Cu2Al3 [No. 164], freestanding [10-10]-oriented nanowire, 0.62 nm in diameter,, 15 atoms per repeat, as Al9Cu6 | r²SCAN (remark: magnetic here, unlike the bulk, perhaps spuriously; another spin state competes) | max. site magnetic moment: 0.05 μB | minimum local magnetic moment (negative if antiparallel to the largest): -0.05 μB | signed sum of atomic magnetic moments in the 15-atom cell: 0.00 μB
ruthenium aluminide [No. 221], randomly distributed substitutional Ta on Al sites, 6.1 per 100 lattice sites, or 12% of the Al sites, atoms at rest, averaged over directions | LDA + Kubo-Greenwood on PBEsol geometries | electrical resistivity in the T → 0 limit: 25.1 μΩ·cm | residual electrical resistivity normalized by defect concentration: 4.1 μΩ cm per % of sites
CuAu-I ordered InGaAs2 [No. 115], pair made of a C-for-As substitution and a C-for-As substitution, In and Ga in alternate (001) planes (the real alloy is mostly random), charge +2, C1 symmetry, atom: one of the defect's two C, with 1 C and 1 Ga as neighbours | r²SCAN | Einstein frequency along the stiffest axis (all other atoms fixed): 1344 cm⁻¹ | Einstein wavenumber along the intermediate principal axis (all other atoms fixed): 261 cm⁻¹ | Einstein wavenumber along the softest principal axis (all other atoms fixed): 206 cm⁻¹
Ba-doped monoclinic Hf0.75Zr0.25O2 (P21/c) with Ba on 6.25% of cation sites and charge-compensating vacancies on 3.12% of O sites, stress-free, one quasi-random Hf23Zr7Ba2O62 cell | r²SCAN+rVV10 (remark: not checked against measurements) | energy relative to the polar o-phase (Pca2_1): -16.0 meV per formula unit
a-In-Zn-O (cation ratio In:Zn = 1:3), O atom (neighbours Zn at 1.90 Å (which has 3 O), Zn at 2.01 Å (4 O), Zn at 2.02 Å (4 O), Zn at 2.04 Å (4 O); 2.41 Å from the defect) at an O vacancy (charge +2; the missing O was bonded to 4 Zn; nearest metals Zn at 1.9 Å, Zn at 2.1 Å, Zn at 2.4 Å, Zn at 2.9 Å and Zn at 2.9 Å) | LAK on r²SCAN geometries (remark: such values missed their lab check; a learned potential made the glass) | oxygen-17 quadrupolar coupling C_Q: -2.40 MHz | η_Q: 0.64
reaction 4 [Al(N(CH3)2)3]2(g) + TaBr5(g) → Al3Ta(s) + 5 Al(N(CH3)2)2Br(g) + 7 HN(CH3)2(g) + 7 CH3NCH2(g) | ωB97M-V with measured sublimation enthalpies and rev-vdW-DF2's formation energy of the solid (remark: this method missed its lab check) | reaction enthalpy at 298 K: 16.74 eV
a-Ga-Zn-O (cation ratio Ga:Zn = 2:1), Zn atom (bonded to 4 O; 3.35 Å from the defect) at an O vacancy (charge +2; the missing O was bonded to 2 Ga and 1 Zn; nearest metals Ga at 2.1 Å, Zn at 2.1 Å, Ga at 2.5 Å, Zn at 2.8 Å and Ga at 3.1 Å) | HSE06 on r²SCAN geometries (remark: such values missed their lab check; a learned potential made the glass; includes a lasting rearrangement of the glass) | QCC C_Q for Zn-67: -21.6 MHz
O interstitial in an amorphous In-Ga mixed oxide (In:Ga = 1:1 by moles of metal), at a site where it rests at charge 0 as a peroxide ion, with O bonded to Ga at 2.00 Å, In at 2.16 Å, and O bonded to In at 2.22 Å, In at 2.34 Å, In at 2.53 Å | HISS (remark: a learned potential made the glass; not checked against measurements, and a related check on crystals missed; one site in one model; includes a lasting rearrangement of the glass) | (0/2-) level's depth below the conduction band minimum: 1.73 eV | (0/2-) level relative to the valence band maximum: 1.99 eV
amorphous Zr2Al2O7, one Kr atom, at one cell's bottleneck, centred 1.89 Å from the nearest atom of the undisturbed glass, closest contact Kr to O 2.47 Å, at the transition state | r²SCAN+rVV10 (remark: a learned potential made the glass; bonds of the glass change; a lower path may be missing) | rigid-host harmonic ω_max of the guest: 200 cm⁻¹ | harmonic wavenumber ν̃ of the 2nd highest guest mode in a rigid glass matrix: 180 cm⁻¹
HZO [No. 7], pair made of an Y-for-Hf substitution and a Ga-for-Hf substitution, polar orthorhombic phase, Hf and Zr in alternate (001) planes, charge -1, spin 1/2, about C1 symmetry, nucleus: O with 1 Hf at 2.05 Å, 1 Ga at 2.10 Å, 1 Zr at 2.19 Å and 1 O at 2.33 Å, 2.33 Å from the atom with the most spin | HSE06 (remark: a lower, rearranged state exists) | isotropic ¹⁷O hyperfine constant A_iso: -52.6 MHz | anisotropic ¹⁷O hyperfine coupling constant b (A∥ = a + 2b): -46.0 MHz | ¹⁷O quadrupole coupling constant: -3.93 MHz | quadrupolar asymmetry parameter η_Q: 0.22 | net unpaired spin inside the atomic Voronoi polyhedron: 0.279 electrons | spin-up minus spin-down s occupation in the atom's PAW sphere: 0.008 electrons
β-Si3N4(10-10) after N → 3 Br substitution at 4.5 sites/nm² on the clean surface, 1.32 nm² cell | r²SCAN+rVV10 (remark: a rebuilt layer, which a real surface needn't reach) | broken back-bond count per simulation cell: 18
bare Ge(111), with adatoms and rest atoms (2×2), etch step SF4(g) → F (on 1 Ge) + SF3 (on 1 Ge) (SF4 breaking its S-F bond), 1.66 nm² cell | HSE06-D3(BJ)//r²SCAN+rVV10 (remark: not checked against measurements) | activation barrier relative to the adsorbed reactants: 0.15 eV | E(TS) − E(separated reactants): -0.21 eV | E_a,rev: 2.00 eV | overall E_a (max. rise from any state to a later state): 0.15 eV
one Mg adatom at the A step of Co(0001), the step with a square microfacet | RPBE (remark: the program warned about an electronic state) | adatom energy at the step bottom relative to the terrace: -0.428 eV
a-In-Ga-O (cation ratio In:Ga = 3:1), O atom (bonded to 3 In; 2.56 Å from the defect) at an O vacancy (charge +2; the missing O was bonded to 4 In; nearest metals In at 2.2 Å, In at 2.4 Å, In at 2.7 Å, In at 2.7 Å and In at 3.3 Å) | r²SCAN (remark: not checked against measurements; a learned potential made the glass; includes a lasting rearrangement of the glass; without the cell's charged background, about 0.2 eV higher per unit of positive charge; with the core hole its sign may differ) | initial-state O 1s core-level shift (CLS) from the mean O binding energy in the defect-free film: -0.29 eV | defect-induced initial-state shift in the O 1s binding energy of the same atom: 0.17 eV
threefold-coordinated Ge with two Si and one Ge neighbours and an unpaired dangling bond, near SiO2 on relaxed Si0.25Ge0.75(001), 0.9 Å into the Si0.25Ge0.75 from interface 1, total charge 0, reaction: among the atoms of Ge• + HCl, a step that breaks Cl-H and forms Ge-H and Si-Cl | LC-ωPBE (remark: one path at one site in one model; only one step of a longer route, starting from an intermediate; not checked against measurements) | initial-state energy, E_IS, with the lone neutral dangling bond and HCl in the gas phase as the energy zero: 0.31 eV
SiHI2(ads) on (Ni,Si)-terminated NiSi(111) with I preadsorbed at 5.2 nm⁻², 1.16 nm² cell | rev-vdW-DF2 (remark: this method missed its lab check on clean surfaces; the layer rearranges into a higher form than its reference, and a lower one may exist; an adsorbed state may be short-lived) | formation energy w.r.t. HI(g) + SiH4(g) + H2(g): -1.59 eV | weakening of adsorption relative to the clean surface (positive if weaker): 1.20 eV
α-cristobalite SiO2(101) with 4.9 single silanols per nm², band of the Si-O stretch of OH bonded to Ga and Si (mixed with the Si-O stretch of OH bonded to Hf and Si; one mode per cell) at the reacting site after the step Ga-O-H* + HfCl4 → Ga-O-HfCl3* + HCl (earlier: GaMe3 binds at O-H and loses Me as CH4, then H2O replaces the grafted group's Me with OH, releasing CH4 (twice)), 1.6 nm² cell | r²SCAN+rVV10 (remark: not checked against measurements; the product may have lower forms) | IR band intensity per simulation cell (electric field along the surface normal): 9.0 km/mol
the reaction Ir(MeCp)(chd)* → Ir(cyclo[C(CH2)CHCHCHCH])(chd)* + H* on Ir(111), chd: 1,3-cyclohexadiene | harmonic transition-state theory on RPBE//rev-vdW-DF2 (remark: an adsorbate's ring lies on the surface, and has nearly left its metal) | log10 of the backward rate constant in site⁻¹ s⁻¹ at 300 °C and unit coverages: -5.4
gaseous S(NHMe)(NEtMe), name: (ethylmethylamido)(methylamido)sulfur | PBE0-D3(BJ)//ωB97X-D3(BJ) (remark: not checked against measurements; the ion is at best metastable) | adiabatic electron affinity (AEA) with the anion as a loose complex of fragments: -0.55 eV | VDE (fragmented anion, loosely held together): 1.97 eV
HfO2, recoiling Hf atom, monoclinic baddeleyite structure, axes a < b < c, β = 99°, bonded to 7 O, 192-atom cell at 0 K, kicked about 3° off the line of one of its bonds, towards that neighbour, 3° from pointing at a bonded neighbour, 112° from the c axis, on a line that passes 0.2 Å from the O atom 2.0 Å ahead, one trajectory after a recoil of 51.4 eV | r²SCAN molecular dynamics | PKA displacement magnitude Δr(t = 92.81 fs): 2.91 angstrom | PKA displacement magnitude Δr(t = 139.21 fs): 3.14 angstrom | PKA displacement magnitude Δr(t = 206.61 fs): 3.28 angstrom | PKA displacement magnitude Δr(t = 311.6 fs): 3.07 angstrom | PKA displacement magnitude Δr(t = 465.35 fs): 2.50 angstrom | PKA displacement magnitude Δr(t = 694.09 fs): 1.93 angstrom
interstitial H near the interface of amorphous Al2O3 on ZnO(11-20), 2.7 Å into the amorphous Al2O3 from interface 1, bonded to 1 O at charge +1, bonded to 2 Al at charge -1 | TASK (remark: one site in one model; one charge is only metastable; not converged with the cell's size; the same calculation in HSE06 missed its lab check) | ε(+1/0) − E_VBM, ZnO: 5.29 eV | ε(+1/-1) − E_VBM, ZnO: 2.78 eV
corundum (aluminum oxide), Li-for-Al substitution, charge -1, spin 1/2, about C1 symmetry, nucleus: O with 4 Al at 1.87 to 2.01 Å, 2.49 Å from the atom with the most spin | DD-PBE0 on HSE06 geometries | isotropic ¹⁷O hyperfine constant A_iso: -18.1 MHz | anisotropic ¹⁷O hyperfine coupling constant b (A∥ = a + 2b): -17.1 MHz | ¹⁷O quadrupole coupling constant: -1.13 MHz | net unpaired spin inside the atomic Voronoi polyhedron: 0.094 electrons
amorphous InGaZnO4 of low density (5.24 g/cm³), Zn atom (neighbours O at 1.96, 2.05, 2.06 and 2.07 Å; nearest metal In at 3.10 Å; 2.22 Å from the defect) at an O vacancy with one H 2.5 Å away (charge 0; as H on metal; the missing O was bonded to 1 In, 1 Ga and 1 Zn; the metals nearest to the vacant site are In at 2.0 Å, Zn at 2.2 Å, In at 2.6 Å, Ga at 3.1 Å and Zn at 3.1 Å) | r²SCAN (remark: not checked against measurements; a learned potential made the glass; the isotropic part lacks core polarization; this form is never the stable one in HSE06) | ⁶⁷Zn isotropic hyperfine parameter A_iso: 25.6 MHz | smallest-magnitude principal value of the ⁶⁷Zn hyperfine tensor: 20.4 MHz | intermediate-magnitude principal value of the ⁶⁷Zn hyperfine tensor: 21.1 MHz | largest-magnitude ⁶⁷Zn A-tensor principal component: 35.3 MHz
wurtzite ZnO [P63mc], Re on Zn's site, in its lowest form at each charge | HSE06 (remark: not checked against measurements) | formation energy relative to the unstrained crystal at -1.5% hydrostatic volume strain, charge +3, Fermi energy at the valence band edge: 241 meV | formation energy relative to the unstrained crystal at +1.5% hydrostatic volume strain, charge +3, Fermi energy at the valence band edge: -241 meV | ΔE_form (-2% biaxial strain, (001) plane, q = +3, E_F at VBM): 502 meV | ΔE_form (+2% biaxial strain, (001) plane, q = +3, E_F at VBM): -554 meV | formation energy at -1% strain under [100] uniaxial stress relative to the unstrained crystal, charge state +3, energetically most favourable orientation, Fermi level at the valence band maximum: 123 meV | formation energy at +1% strain under [100] uniaxial stress relative to the unstrained crystal, charge state +3, energetically most favourable orientation, Fermi level at the valence band maximum: -27 meV
reaction SiH2I2* → SiHI2* + H* on Si-terminated tetragonal MoSi2(112) precovered with 3.6 (Cp) per nm², 1.65 nm² cell | harmonic transition-state theory on optB88-vdW//rev-vdW-DF2 (remark: the same calculation in rev-vdW-DF2 missed its lab check on clean surfaces' barriers; the layer rearranges into a higher form than its reference, and a lower one may exist; the search may have missed a lower arrangement of the layer; the barrier may be too low, as DFT didn't follow the whole path) | log₁₀ of the forward rate constant k_f (s⁻¹) at 200 °C: -0.6 | log₁₀ of the forward rate constant k_f (s⁻¹) at 300 °C: 1.6 | log₁₀ of the forward rate constant k_f (s⁻¹) at 400 °C: 3.2 | log10 of the backward rate constant in site⁻¹ s⁻¹ at 300 °C and unit coverages: 3.6 | log10 of the reactive sticking coefficient at 300 °C, neglecting site blocking by the layer: -10.6
h-BN-like AlN with 6.25% Hf and 2.08% compensating vacancies on the cation sublattice, constrained to be planar, clamped to the wurtzite phase's (0001) plane at -1% biaxial strain, one quasi-random Al44Hf3N48 cell | r²SCAN+rVV10 (remark: not checked against measurements) | lattice parameter a: 3.107 angstrom | unit-cell parameter c: 4.551 angstrom
wurtzite aluminum nitride, pair made of a Si-for-Al substitution and a B-for-Al substitution, charge 0, spin 1/2, about C1 symmetry | DD-PBE0 on HSE06 geometries | spin population summed over all Al atoms: 0.27 electrons | spin population summed over all B atoms: 0.47 electrons | spin population summed over all N atoms: 0.25 electrons | spin population summed over all Si atoms: 0.00 electrons
amorphous In-Ga-Zn-O (In:Ga:Zn = 1:3:6), Zn atom (bonded to 3 O and 1 H; to 4 O without the defect; 1.74 Å from the defect) at an O vacancy holding one H (charge +1; as H on metal; the missing O was bonded to 1 Ga and 3 Zn; nearest metals Zn at 1.7 Å, Zn at 2.1 Å, Ga at 2.7 Å, Zn at 2.7 Å and Ga at 3.5 Å) | HSE06 on r²SCAN geometries (remark: such values missed their lab check; a learned potential made the glass) | QCC C_Q for Zn-67: -16.3 MHz
lone Sb adatom on stepped Ru(0001) at the B step (triangular microfacet) | PBEsol (remark: the same calculation in r2SCAN+rVV10 missed its lab check on barriers) | E_a for hopping on the upper terrace: 0.231 eV | migration barrier along the step bottom, by hopping: 0.525 eV | E_hop for descent over the step (from the upper edge): 0.690 eV | Ehrlich-Schwoebel (ES) barrier, hopping mechanism, as descent saddle minus terrace saddle: 0.533 eV | E_a for step descent by exchange (initial state at the upper step edge): 0.995 eV | Ehrlich–Schwöbel barrier via atomic exchange (saddle-point energy at the step minus that on the terrace): 0.838 eV
tellurobismuthite (bismuth telluride), N-for-Te substitution, on the 6c site with 3 Bi + 2 Te neighbours at a mean 3.36 Å | DD-RSH-CAM + a hydrogenic model with r²SCAN's band mass (remark: spin-orbit coupling matters here, and is left out; this method missed its lab check) | (0/-) level relative to the valence band maximum: 0.00 eV | (0/-) level's depth below the conduction band minimum: 0.70 eV
2H-molybdenum disulphide [No. 194], pair made of a H interstitial defect and a Cl-for-S substitution, 2H polytype, at the measured lattice, charge -1, Cs symmetry, local vibrational mode: the highest of 4, mainly a stretch of Mo-H | r²SCAN | deuterium isotopic shift Δν in the harmonic approximation (D substituted for the defect H): -385.3 cm⁻¹ | H/D wavenumber ratio in the harmonic approximation on deuteration of the defect: 1.403
tetragonal PTO [No. 99], Br-for-O substitution, on the 1b site with 1 Ti neighbours at a mean 1.76 Å | DD-RSH-CAM (remark: this method missed its lab check) | (+/0) level relative to the valence band maximum: 2.40 eV | (+/0) level's depth below the conduction band minimum: 1.46 eV